Compound & Space group & Theory & Worst-axis ρ$_{0λ}$ [×10⁻¹⁶ Ω m²] & Transport spin polarization [%] \\
\hline
La16Al13 & P-62m & DFT (r2SCAN) & 61.5 & 1 \\
CaLaMn2O6 & P21/m & r²SCAN+U & 36.8 & 100 \\